Simulation summary

Calculations on a (11-20)-oriented surface of trigonal BaZrPd2Sb2 (P-3m1) (9.1 Å film) with PBEsol yield a density of electronic states g(E) within roughly 0.2 eV on either side of the Fermi level of 0.438 states/eV per atom.
Calculations on neutral antisite Nb on the Ag sublattice in cubic NbCo4Ag (F-43m) (24-atom cell) with HISS yield a density of electronic states g(E) within roughly 0.4 eV on either side of the Fermi level of 0.357 states/eV per atom, a spin polarization around the Fermi energy of 7.08 %, a net μ_spin per cell of 28.64 μ_B and a largest single-site spin moment (m_max) of 2.088 μ_B.
With HISS, we obtain for a (001)-oriented surface of tetragonal VNbO4 (I41/a) (5.1 Å film) a calculated band-gap energy of 3.0 eV.
Calculations on the (100) surface of BaRuIrGe2 (I-4m2) (17.1 Å film) with TASK yield a work function Φ of 3.4 eV.